Task: estimate the r2SCAN meta-GGA result for S diffusion along the coincidence-site-lattice interface between Cu(111) and O-terminated α-quartz SiO₂(0001) (surface cell ratio 4:1, misorientation 0°, ε1 = 2.8% and ε2 = 2.8% in SiO₂) (remark: this method missed its lab check; an idealized interface; may depend on the cell's width).
Answer: S interstitial(cy) migration barrier along [1̄01] 1.09 eV and S interstitial(cy) migration barrier along [12̄1] 1.27 eV

Task: estimate the RPBE result for S diffusion along the coincidence interface of Rh(111) with Ti-terminated TiN(111) (matched at 16:13 surface cells, rotated by 13.9°, TiN strained by -0.4% and -0.4%) (remark: the same calculation in r2SCAN missed its lab check; an idealized interface).
Answer: S interstitial(cy) migration barrier along [1̄01] 1.79 eV and S interstitial(cy) migration barrier along [12̄1] 1.79 eV